Computed values

Crystal, System, Method, Remark, E_elec(products) − E_elec(reactants) [eV], "Thermodynamic driving force as ΔG of reaction at 200 °C, each gas at 1 bar [eV]", "Thermodynamic driving force as ΔG of reaction at 300 °C, each gas at 1 bar [eV]", "Thermodynamic driving force as ΔG of reaction at 400 °C, each gas at 1 bar [eV]"
reaction Rh(hfac)(CO)2(g) + 1/2 Si2H6(g) → Rh(s) + SiH3OC(CF3)(CHC(CF3)(O))(g) + 2 CO(g), hfac: hexafluoroacetylacetonate, optB88-vdW//rev-vdW-DF2, "this method missed its lab check, putting depositions too far uphill", 0.84, -0.32, -0.54, -0.77